DFT results

rev-vdW-DF2 predicts that the N_Si defect 2.1 Å beneath the Sc-terminated (010) surface of ScSi (axes c < a < b) (remark: this method missed its lab check on pure metals; run without spin, though it may be magnetic) has a substitution energy (N taken from gaseous NH3 minus 3/2 H2, Si returned to solid Si) of 1.18 eV and a segregation energy (from the like site 5.4 Å deep, negative if this site is favored) of -0.38 eV. DFT-HSE06 predicts that O vacancy in the vicinity of the a-InGaZnO4/a-SiO2 interface (model no. 2) (d = 3.4 Å from interface 2 into a-InGaZnO4, first shell 1 Ga / 1 In / 1 Zn) (remark: one site in one model; includes a wider rearrangement of the stack; a lower structure may be missing; this method missed its lab check) has an effective correlation energy U (charge +1) of -0.39 eV.